First-principles data

amorphous InGaZnO₄, Zn atom (bonded to 4 O; 3.88 Å from the defect) at interstitial H (charge -1; as H on metal; nearest metals Zn at 1.7 Å, Ga at 1.8 Å, Zn at 2.7 Å, Ga at 2.9 Å and Zn at 3.0 Å) / r2SCAN (remark: not checked against measurements; a learned potential made the glass; usually not the lowest form at this charge; without the cell's charged background, about 0.2 eV higher per unit of positive charge; with the core hole its sign may differ) / initial-state Zn 1s binding energy relative to the average for zinc in the defect-free film 0.34 eV / initial-state contribution to the Zn 1s binding energy shift, referenced to the same atom with no defect present -0.12 eV
amorphous phase of In-Ga-Zn-O with 1:1:4 cation stoichiometry, Zn atom (bonded to 3 O; to 4 O without the defect; 2.00 Å from the defect) at an O vacancy (charge 0; the missing O was bonded to 4 Zn; nearest metals Zn at 1.7 Å, Zn at 1.8 Å, Zn at 2.0 Å, Zn at 2.1 Å and Zn at 2.8 Å) / r2SCAN (remark: not checked against measurements; a learned potential made the glass; with the core hole its sign may differ) / initial-state Zn 1s binding energy relative to the average for zinc in the defect-free film 0.70 eV / initial-state contribution to the Zn 1s binding energy shift, referenced to the same atom with no defect present 0.67 eV
amorphous phase of In-Ga-Zn-O with 1:3:6 cation stoichiometry, Zn atom (neighbours O at 1.82, 1.91 and 1.94 Å; nearest metal Zn at 2.87 Å; 2.49 Å from the defect) at interstitial H (charge +1; as a hydroxyl; nearest metals Zn at 2.4 Å, Zn at 2.5 Å, Zn at 2.5 Å, Zn at 2.6 Å and Ga at 2.8 Å) / r2SCAN (remark: not checked against measurements; a learned potential made the glass; without the cell's charged background, about 0.2 eV higher per unit of positive charge; with the core hole its sign may differ) / initial-state Zn 1s binding energy relative to the average for zinc in the defect-free film 1.27 eV / initial-state contribution to the Zn 1s binding energy shift, referenced to the same atom with no defect present 0.55 eV
amorphous indium-zinc oxide (1:5 In:Zn), Zn atom (bonded to 3 O; to 4 O without the defect; 1.66 Å from the defect) at an O vacancy (charge 0; the missing O was bonded to 1 In and 3 Zn; nearest metals Zn at 1.7 Å, Zn at 1.8 Å, Zn at 2.1 Å, In at 2.2 Å and Zn at 2.9 Å) / r2SCAN (remark: not checked against measurements; a learned potential made the glass; it may ionize in a larger cell; with the core hole its sign may differ) / initial-state Zn 1s binding energy relative to the average for zinc in the defect-free film 0.62 eV / initial-state contribution to the Zn 1s binding energy shift, referenced to the same atom with no defect present 0.73 eV
amorphous indium-zinc oxide (1:2 In:Zn), Zn atom (neighbours O at 1.93, 1.97 and 1.99 Å; H at 1.60 Å; nearest metal In at 2.82 Å; 1.6 Å from the defect) at interstitial H (charge -1; as H on metal; nearest metals Zn at 1.6 Å, In at 2.0 Å, Zn at 2.3 Å, Zn at 2.8 Å and In at 3.3 Å) / r2SCAN (remark: not checked against measurements; a learned potential made the glass; usually not the lowest form at this charge; without the cell's charged background, about 0.2 eV higher per unit of positive charge; with the core hole its sign may differ) / initial-state Zn 1s binding energy relative to the average for zinc in the defect-free film 0.42 eV / initial-state contribution to the Zn 1s binding energy shift, referenced to the same atom with no defect present 0.15 eV
amorphous phase of In-Ga-Zn-O with 5:1:3 cation stoichiometry, Zn atom (bonded to 4 O; 3.27 Å from the defect) at an O vacancy (charge 0; the missing O was bonded to 2 In and 1 Zn; nearest metals In at 1.4 Å, In at 2.1 Å, Zn at 2.2 Å, In at 3.2 Å and Zn at 3.3 Å) / r2SCAN (remark: not checked against measurements; a learned potential made the glass; with the core hole its sign may differ) / initial-state Zn 1s binding energy relative to the average for zinc in the defect-free film 0.25 eV / initial-state contribution to the Zn 1s binding energy shift, referenced to the same atom with no defect present 0.06 eV
amorphous phase of In-Ga-Zn-O with 1:2:1 cation stoichiometry, Zn atom (bonded to 4 O; 3.62 Å from the defect) at an O vacancy holding two H (charge +2; as one H on metal and a hydroxyl; the missing O was bonded to 1 In, 2 Ga and 1 Zn; nearest metals Ga at 1.7 Å, Ga at 2.2 Å, In at 2.4 Å, Zn at 2.5 Å and Zn at 3.6 Å) / r2SCAN (remark: not checked against measurements; a learned potential made the glass; without the cell's charged background, about 0.2 eV higher per unit of positive charge; with the core hole its sign may differ) / initial-state Zn 1s binding energy relative to the average for zinc in the defect-free film 0.25 eV / initial-state contribution to the Zn 1s binding energy shift, referenced to the same atom with no defect present -0.07 eV
amorphous phase of In-Ga-Zn-O with 4:2:3 cation stoichiometry, Zn atom (bonded to 4 O; 3.89 Å from the defect) at an O vacancy (charge 0; the missing O was bonded to 3 In and 1 Zn; nearest metals In at 1.8 Å, Zn at 1.8 Å, In at 2.5 Å, In at 3.1 Å and Zn at 3.6 Å) / r2SCAN (remark: not checked against measurements; a learned potential made the glass; with the core hole its sign may differ) / initial-state Zn 1s binding energy relative to the average for zinc in the defect-free film 0.33 eV / initial-state contribution to the Zn 1s binding energy shift, referenced to the same atom with no defect present -0.03 eV
amorphous phase of In-Ga-Zn-O with 4:1:1 cation stoichiometry, Zn atom (bonded to 5 O; to 6 O without the defect; 2.43 Å from the defect) at an O vacancy (charge +2; the missing O was bonded to 2 In and 2 Zn; nearest metals In at 2.0 Å, Zn at 2.4 Å, In at 2.7 Å, Zn at 2.8 Å and In at 3.4 Å) / r2SCAN (remark: not checked against measurements; a learned potential made the glass; includes a lasting rearrangement of the glass; without the cell's charged background, about 0.2 eV higher per unit of positive charge; with the core hole its sign may differ) / initial-state Zn 1s binding energy relative to the average for zinc in the defect-free film -0.01 eV / initial-state contribution to the Zn 1s binding energy shift, referenced to the same atom with no defect present 0.28 eV
amorphous phase of In-Ga-Zn-O with 5:1:6 cation stoichiometry, Zn atom (bonded to 4 O; 3.61 Å from the defect) at interstitial H (charge +1; as a hydroxyl; nearest metals Zn at 2.6 Å, Ga at 2.7 Å, Zn at 2.8 Å, Zn at 2.8 Å and In at 2.9 Å) / r2SCAN (remark: not checked against measurements; a learned potential made the glass; without the cell's charged background, about 0.2 eV higher per unit of positive charge; with the core hole its sign may differ) / initial-state Zn 1s binding energy relative to the average for zinc in the defect-free film 0.05 eV / initial-state contribution to the Zn 1s binding energy shift, referenced to the same atom with no defect present 0.05 eV
amorphous phase of In-Ga-Zn-O with 2:1:1 cation stoichiometry, Zn atom (bonded to 4 O; 3.52 Å from the defect) at an O vacancy (charge 0; the missing O was bonded to 1 In, 1 Ga and 1 Zn; nearest metals Ga at 1.5 Å, In at 1.9 Å, Zn at 2.5 Å, Ga at 3.4 Å and Zn at 3.5 Å) / r2SCAN (remark: not checked against measurements; a learned potential made the glass; with the core hole its sign may differ) / initial-state Zn 1s binding energy relative to the average for zinc in the defect-free film -0.07 eV / initial-state contribution to the Zn 1s binding energy shift, referenced to the same atom with no defect present 0.04 eV
amorphous In-Zn oxide (In:Zn = 1:3), Zn atom (bonded to 4 O; 2.90 Å from the defect) at an O vacancy holding one H (charge -1; as H on metal; the missing O was bonded to 1 In and 3 Zn; nearest metals Zn at 1.5 Å, Zn at 2.0 Å, Zn at 2.1 Å, In at 2.1 Å and In at 3.5 Å) / r2SCAN (remark: not checked against measurements; a learned potential made the glass; it may ionize in a larger cell; metals trap two of the electrons, and in HSE06 such forms are almost never as stable as charge +1; without the cell's charged background, about 0.2 eV higher per unit of positive charge; with the core hole its sign may differ) / initial-state Zn 1s binding energy relative to the average for zinc in the defect-free film 0.15 eV / initial-state contribution to the Zn 1s binding energy shift, referenced to the same atom with no defect present 0.11 eV